First-principles data

With HSE06, we obtain for a substitutional Co impurity at the Cu site (site 4 of 4) in Mo-Cu-Al compound Mo3Cu4Al4 (space group Cm, No. 8) (1/12 substitution) a substitution energy of 0.5 eV.
Calculations on a substitutional Co impurity at the Si site in Mn5Si3-type Y5Si3 (1/12 substitution) with r²SCAN yield a substitution energy of 2.7 eV.
Calculations on a substitutional In impurity at the Zn site (site 4 of 4) in Hg2Zn4STe5 (space group P1, No. 1) (1/12 substitution) with HSE06 (remark: doubtful: it includes the strain energy of another functional's geometry) yield a substitution energy of 1.1 eV.
Calculations on a substitutional Ni impurity at the Au site in Au-In compound Au2In (space group I4/mmm, No. 139) (1/18 substitution) with HSE06 yield a substitution energy of 0.5 eV.
Calculations on Sc substituting for Hf in HfMoGe (space group P31m) (1 in 9) with HSE06 yield a substitution energy of 0.3 eV.
With r²SCAN+rVV10, we obtain for a substitutional Ta impurity at the Ni site in CaF2-type NiSi2 (1/8 substitution) a substitution energy of 3.1 eV.
With LDA, we obtain for a substitutional Sc impurity at the Cu site in chalcopyrite-type CuPN2 (1/8 substitution) (remark: doubtful: it includes the strain energy of another functional's geometry) a substitution energy of 0.1 eV.
Calculations on a substitutional P impurity at the Se site in NaYSSe (space group R3m, No. 160) (1/7 substitution) with HSE06 (remark: doubtful: it includes the strain energy of another functional's geometry) yield a substitution energy of 3.3 eV.
Calculations on a substitutional Br impurity at the Se site (5-fold site) in barium bismuth selenide BaBiSe3 (space group P-1, No. 2) (1/18 substitution) with PET-OMat-S (machine-learned potential) yield a substitution energy of -0.7 eV.
Calculations on a substitutional K impurity at the Sr site in strontium calcium tungsten nitride SrCa2WN4 (space group Pmn2_1, No. 31) (1/4 substitution) with r²SCAN yield a substitution energy of 3.4 eV.
Calculations on a substitutional Ta impurity at the Ge site in A15 Nb3Ge (1/8 substitution) with LDA (remark: doubtful: it includes the strain energy of another functional's geometry) yield a substitution energy of 0.6 eV.
With rev-vdW-DF2, we obtain for Sc substituting for Ta (next to 3 S and 3 Se) in Hf2Ta2SSe7 (space group P3m1) (1 in 6) (remark: doubtful: it includes the strain energy of another functional's geometry) a substitution energy of -2.4 eV.
With r²SCAN-L, we obtain for Ga substituting for Ta in TaSi4C5 (space group P3m1) (1 in 4) (remark: doubtful: it includes the strain energy of another functional's geometry) a substitution energy of -0.3 eV.
With N12, we obtain for Bi substituting for Si in Ca3SiO (space group Imma) (1 in 8) (remark: doubtful) a substitution energy of -0.7 eV.
Calculations on a substitutional Bi impurity at the S site (site 1 of 2) in tantalum sulfide TaS2 (space group R-3m, No. 166) (1/16 substitution) with mBEEF (remark: doubtful: it includes the strain energy of another functional's geometry) yield a substitution energy of 2.2 eV.
With SevenNet-l3i5 (machine-learned potential), we obtain for a substitutional Al impurity at the Sn site (2-fold site) in Sn2InSbSe5 (space group P2_1, No. 4) (1/8 substitution) (remark: doubtful: it includes the strain energy of another functional's geometry) a substitution energy of -0.5 eV.